Q: What does r2SCAN on HSE06 geometries give for the Vac_Mg–Ti_Mg pair in rock-salt magnesium monoxide (charge +2, spin 1, about C2v symmetry, nucleus: Mg with 6 O at 2.00 to 2.24 Å, 2.24 Å from the atom with the most spin, mean of 2 alike) (remark: HSE06, which gave the structure, may spread the hole too far; the isotropic part lacks core polarization)?
A: The isotropic HFCC of magnesium-25 is 2.20 MHz and the b(²⁵Mg) = (A∥ − a)/2 is -0.30 MHz.